Simulation summary

formula; method; remark; harmonic Gibbs free energy of adsorption at 10 Pa and 200 °C [eV]; harmonic Gibbs free energy of adsorption at 10 Pa and 300 °C [eV]; harmonic Gibbs free energy of adsorption at 10 Pa and 400 °C [eV]
CH3CH(CH3)CH(CH3)CH3 adsorbed on the Ru (10-15) facet; r2SCAN+rVV10//rev-vdW-DF2; the same calculation in rev-vdW-DF2 missed its lab check on binding energies; 0.00; 0.26; 0.51
SiF2 adsorbed on the Mo (111) facet; RPBE//rev-vdW-DF2; the same calculation in rev-vdW-DF2 missed its lab check on binding energies; -1.10; -0.84; -0.58